Relaxed structures from a DFT study of F on O's site next to Ge on Al's site in Al2O3 (R-3c)

They can include metastable forms, forms that only their symmetry keeps from distorting, and reference structures, such as a clean host or a free molecule. Many lattices were held, and may come from another functional. Learned potentials proposed many of the starting structures, and made any amorphous part.

A supercell with the defect (75 Al, 1 F, 1 Ge and 113 O atoms, charge -1, net moment 1 μB), relaxed in HSE06:
190
Lattice="4.7596 10.9917 -4.3321 7.1393 -9.6178 -4.3321 -11.8989 -1.374 -4.3321" pbc="T T T"
Al -0.014 0.004 -11.068
Al 0.024 -2.741 -10.585
Al -2.401 1.385 -10.581
Al 2.369 1.382 -10.587
O -3.289 -0.047 -9.812
O -0.738 1.263 -9.75
O 4.027 1.267 -9.754
O -3.106 2.874 -9.768
O -0.915 4.121 -9.755
O -3.087 5.412 -9.802
O -3.1 -5.392 -9.745
O -0.939 -4.108 -9.744
O -3.113 -2.863 -9.747
O 1.665 -2.754 -9.748
O -0.725 -1.259 -9.748
O 4.042 -1.25 -9.744
O 1.449 0.029 -9.743
O 6.22 -0.002 -9.739
O 1.642 2.865 -9.747
Al -4.759 -5.494 -8.904
Al -0.03 -5.466 -8.88
Al -2.378 -1.371 -8.916
Al 7.145 -1.374 -8.904
Al 2.384 -1.325 -8.907
Al -0.006 2.749 -8.904
Al 4.757 2.751 -8.906
Al -2.391 6.862 -8.913
Al -4.761 2.743 -8.73
Al -4.752 -0.01 -8.462
Al -4.772 -8.235 -8.42
Al -2.392 -4.108 -8.426
Al 2.368 -4.04 -8.423
Al -0.007 0.005 -8.419
Al 4.768 0.002 -8.421
Al 9.52 0 -8.414
Al -2.383 4.127 -8.448
Al 2.379 4.121 -8.418
Al -4.764 8.24 -8.422
O -6.355 2.703 -7.755
O -3.941 1.392 -7.731
O -4.003 4.118 -7.698
O -3.853 -9.616 -7.586
O -6.415 -8.353 -7.592
O -1.694 -8.356 -7.568
O -4.033 -6.757 -7.58
O 0.651 -6.78 -7.562
O -6.214 -5.5 -7.592
O -1.476 -5.489 -7.59
O 3.326 -5.445 -7.582
O -4.035 -4.236 -7.584
O 5.52 -4.215 -7.575
O -6.416 -2.643 -7.575
O -1.652 -2.635 -7.583
O 3.12 -2.607 -7.57
O 7.878 -2.631 -7.577
O -3.842 -1.392 -7.589
O 0.923 -1.358 -7.568
O 5.685 -1.375 -7.581
O 10.44 -1.366 -7.577
O -6.429 -0.128 -7.599
O -1.648 -0.119 -7.581
O 3.114 -0.099 -7.584
O 7.861 -0.116 -7.593
O 0.735 1.485 -7.587
O 5.489 1.483 -7.595
O 10.25 1.489 -7.591
O 3.302 2.742 -7.596
O 8.062 2.749 -7.609
O -1.435 2.753 -7.596
O 0.738 4.011 -7.58
O 5.489 4.006 -7.61
O -6.421 5.628 -7.595
O -1.639 5.613 -7.588
O 3.111 5.615 -7.596
O -3.832 6.885 -7.586
O 0.929 6.852 -7.581
O -6.417 8.146 -7.589
O -1.653 8.126 -7.577
O -4.045 9.729 -7.572
O 0.715 -4.217 -7.544
Al -7.168 1.404 -6.871
Al 2.377 -6.881 -6.847
Al -2.425 1.401 -6.789
Al -4.747 5.471 -6.786
Al 4.77 5.485 -6.75
Al -7.155 -6.875 -6.743
Al -2.393 -6.857 -6.725
Al -4.763 -2.755 -6.738
Al -0.005 -2.736 -6.73
Al 4.77 -2.742 -6.73
Al 9.53 -2.743 -6.739
Al 2.383 1.384 -6.743
Al 7.14 1.386 -6.749
Al 0.003 5.486 -6.737
Al -2.389 9.608 -6.729
Al -4.768 -5.506 -6.262
Al -2.383 -1.366 -6.274
Al 2.384 -1.374 -6.258
Al 7.142 -1.37 -6.26
Al -9.512 2.749 -6.269
Al -0.01 2.732 -6.257
Al 4.776 2.757 -6.255
Al 7.135 6.848 -6.254
Al -2.378 6.87 -6.264
Al 2.388 6.867 -6.262
Al 2.381 -9.618 -6.214
Al -0.001 -5.491 -6.241
Al 4.762 -5.502 -6.244
Al -7.154 -1.369 -6.248
Ge -4.763 2.762 -5.549
O 3.98 4.241 -5.485
O 4.036 -9.745 -5.406
O 1.644 -8.13 -5.435
O 6.415 -8.135 -5.413
O -0.937 -6.865 -5.413
O 3.836 -6.88 -5.44
O -3.113 -5.605 -5.42
O 1.656 -5.608 -5.438
O 6.414 -5.601 -5.404
O -5.487 -4.035 -5.413
O -0.734 -4.011 -5.409
O 4.039 -4.005 -5.418
O -3.295 -2.755 -5.417
O -8.069 -2.747 -5.415
O 1.459 -2.744 -5.414
O 6.223 -2.745 -5.415
O -5.484 -1.557 -5.395
O -10.27 -1.504 -5.415
O -0.734 -1.496 -5.414
O 4.035 -1.484 -5.415
O -7.967 0.084 -5.416
O -3.121 0.119 -5.415
O 1.664 0.104 -5.413
O 6.405 0.098 -5.42
F -5.866 0.818 -5.442
O -0.869 1.329 -5.415
O -10.446 1.385 -5.413
O 3.836 1.377 -5.419
O -7.796 2.594 -5.432
O 1.645 2.628 -5.422
O 6.418 2.617 -5.444
O -2.824 2.68 -5.392
O -0.679 4.255 -5.408
O -5.576 4.517 -5.379
O -3.286 5.512 -5.41
O 1.47 5.507 -5.413
O 6.201 5.494 -5.44
O -0.721 6.766 -5.417
O 4.025 6.767 -5.421
O 1.657 8.347 -5.412
O 6.411 8.351 -5.421
O 3.838 9.613 -5.417
Al 4.759 -8.244 -4.572
Al -2.376 -4.126 -4.574
Al 2.38 -4.125 -4.578
Al -9.573 -0.023 -4.577
Al 0.017 -0.024 -4.577
Al 4.758 -0.002 -4.573
Al 2.376 4.118 -4.594
Al 4.761 8.243 -4.57
Al -4.682 -0.148 -4.484
Al -2.308 4.187 -4.545
Al 2.38 -6.869 -4.131
Al -4.769 -2.81 -4.094
Al -0.001 -2.758 -4.091
Al 4.757 -2.751 -4.086
Al -7.23 1.317 -4.059
Al -2.31 1.384 -4.097
Al 2.368 1.359 -4.102
Al 0.034 5.51 -4.091
Al 4.753 5.503 -4.131
O 3.106 -5.384 -3.277
O 0.919 -4.125 -3.263
O 3.103 -2.86 -3.26
O 0.729 -1.271 -3.254
O 3.292 -0.01 -3.255
O 3.069 2.854 -3.268
O -1.65 -2.862 -3.248
O -4.026 -1.327 -3.226
O -6.217 -0.015 -3.228
O -1.449 -0.015 -3.245
O -3.982 1.182 -3.227
O 0.733 1.255 -3.239
O -1.621 2.871 -3.209
O 0.928 4.126 -3.246
O 3.104 5.384 -3.25
Al -2.369 -1.388 -2.391
Al 2.377 -1.387 -2.408
Al 0.015 2.751 -2.395
Al -0.007 -0.004 -1.929
